Compound; Space group; Case; Method; Remark; Result
Cd6STe5; P3m1; neutral Cd vacancy (site 4 of 6), 36-atom cell; DFT (r2SCAN); doubtful; "net spin magnetization integrated over the cell 0.429 μB; largest atomic spin magnetic moment 0.067 μB"
SnGeS2Se2; Cm; sheet, 1 layer; HSE06+D3; -; "⟨d_NN⟩ 2.495 Å; height difference Δz between the highest and lowest atoms 2.967 Å; cell parameter a 3.610 Å; lattice parameter b 6.266 Å"
ordered RbI1.75Cl0.25; Amm2; -; hybrid DFT (HSE06); -; "density 3.235 g/cm³; ⟨d_NN⟩ 3.208 Å; cell parameter a 7.227 Å; lattice parameter b 7.212 Å; c-axis lattice parameter 24.93 Å; mean nearest-neighbour (NN) separation for chlorine 2.448 Å"
Mo5Ag2; I4/mmm; In substituting for Ag, substituted fraction x = 1/10; MACE-MPA-0 (machine-learned potential); -; substitutional energy -0.71 eV
ZrTi2C3; I4/mmm; (110) surface, 8.9 Å film; DFT-LDA; -; calculated E_gap 0.00 eV
CsAg3Se2; C2/m; neutral missing Ag atom (next to 7 Ag and 3 Se), 36-atom simulation cell, with respect to the elemental phases; r2SCAN-L; doubtful: it includes the strain energy of another functional's geometry; defect formation enthalpy ΔH_f 0.66 eV
K2InBiCl6; R3; neutral missing K atom (site 2 of 2), cell size N_atoms = 30; DFT (r2SCAN); doubtful: the moment doesn't fit the electron count, so bands are partly filled on this k-mesh; "net spin magnetization integrated over the cell 0.778 μB; largest atomic spin magnetic moment 0.267 μB"
MgCo; Fd-3m; neutral Mg vacancy, 24-atom cell; DFT (r2SCAN); -; "average nearest-neighbor outward relaxation at the defect site -0.021 Å; largest host-atom relaxation distance 0.101 Å"
MnFe3; P4/mmm; -; DFT (PBEsol); -; cell volume per atom 10.8 Å³/atom
LaPdGeP(100); P4/nmm; 12.5-Å-thick slab; rev-vdW-DF2; -; electron work function 4.03 eV
Sc3Te2Se2; P-1; Y substituting for Sc (next to 3 Se and 3 Te), substituted fraction x = 1/12; DFT (r2SCAN); -; substitutional energy -0.40 eV
Hf2TaGe2; P4/mbm; neutral missing Ta atom, cell size N_atoms = 30; TM; -; D(E) averaged from about 0.4 eV below to about 0.4 eV above E_F 0.471 states/eV per atom
Heusler ScPd2Pb; -; Bi substituting for Pb, 12.5% Bi substitution; DFT (r2SCAN); -; "cell parameter a 6.656 Å; ⟨d_NN⟩ (dopant site, 8-fold coordination) 2.918 Å; relative change in volume per atom 0.383 %"
MoMnGaN; P-3m1; neutral Mn-on-Ga antisite defect, 32-atom simulation cell, with respect to the elemental phases; PET-OMat-S (machine-learned potential); -; defect formation enthalpy ΔH_f 0.66 eV
Mg2HgZnS4(11-20); P3m1; 6.0-Å-thick slab; hybrid DFT (HSE06); -; calculated E_gap 3.18 eV
LaAuAs; P3m1; neutral C interstitial, 27-atom simulation cell, with respect to the elemental phases; DFT-LDA; doubtful: it includes the strain energy of another functional's geometry; defect formation enthalpy ΔH_f 2.12 eV
Ba2MgSn6(10-10); P-3m1; 18.0-Å-thick slab; DFT (r2SCAN); doubtful; D(E) averaged from about 0.2 eV below to about 0.2 eV above E_F 0.281 states/eV per atom
Hf2ZrTiSe8; P1; Sb substituting for Se (site 4 of 8), substituted fraction x = 1/16; optPBE-vdW; -; calculated gap between the highest occupied and lowest unoccupied levels 0.000 eV
AgCuIn2Se4(100); I-42m; 14.8-Å-thick slab; DFT (r2SCAN); -; surface energy per unit area 0.81 J/m²
ScNi6Si6; P-31m; Cu substituting for Ni, substituted fraction x = 1/18; PET-OMat-S (machine-learned potential); -; substitutional energy 0.92 eV
SrPO3F (strontium monofluorophosphate); P2_1/c; (001) slab, 3.4-Å-thick slab; hybrid DFT (HSE06); -; ionization potential (IP) 7.65 eV
ordered Al0.5In1.5O3; Cm; -; DFT (r2SCAN); -; "density 6.383 g/cm³; ⟨d_NN⟩ 1.993 Å; cell parameter a 11.73 Å; lattice parameter b 3.195 Å; c-axis lattice parameter 6.699 Å; conventional unit cell angle β 104.4 °"
YAgSSe(100); P2_1; 12.5-Å-thick slab; hybrid DFT (HSE06); -; electron affinity (EA) 3.27 eV
Ti7Co6; R-3m; -; MACE-MPA-0 (machine-learned potential); -; cell volume per atom 13.5 Å³/atom
Hf2PdNi3Al2; P3m1; -; DFT (PBEsol); -; "D(E) averaged from about 0.2 eV below to about 0.2 eV above E_F 0.603 states/eV per atom; VRH shear modulus G 66.75 GPa; VRH Young's modulus 176.9 GPa; C11 263.8 GPa; C12 129.1 GPa; C13 116.1 GPa"
MoRh8; I4/mmm; -; r2SCAN-L; -; D(E) averaged from about 0.4 eV below to about 0.4 eV above E_F 1.035 states/eV per atom
CaMg8Y3; P3m1; neutral missing Y atom (next to 12 Mg and 4 Y), 36-atom simulation cell, with respect to the elemental phases; PET-OMat-S (machine-learned potential); -; defect formation enthalpy ΔH_f 1.65 eV
Sc6GeTe3S2; C2; -; MS0; doubtful: it includes the strain energy of another functional's geometry; enthalpy of formation -1.38 eV/atom
SnGe2Si2C; Cm; -; MS2; doubtful: it includes the strain energy of another functional's geometry; enthalpy of formation 0.37 eV/atom
fluorite-type PtIn2; -; W substituting for Pt, substituted fraction x = 1/8; TPSS; doubtful: it includes the strain energy of another functional's geometry; substitutional energy 4.37 eV
BiSbTe3; R3m; atomically thin sheet, 2-layer slab; r2SCAN+D4; -; calculated direct band gap 0.723 eV
PbO2 (lead dioxide); Pnnm; (100) slab, 12.5-Å-thick slab; rev-vdW-DF2; -; ionization potential (IP) 7.90 eV